HfZrO4 [Pc], Sc–La defect pair (Sc_{Hf}–La_{Zr}), polar orthorhombic phase, Hf and Zr in alternate (001) planes, charge -1, spin 1/2, about C1 symmetry, nucleus: Zr with 7 O at 2.03 to 2.28 Å, 2.09 Å from the atom with the most spin by r2SCAN on HSE06 geometries (remark: this charge is never the stable one; the isotropic part lacks core polarization; in a test radical the isotropic part was over 25% off the all-electron value) → ⁹¹Zr anisotropic hyperfine coupling constant b (A∥ = a + 2b) -0.56 MHz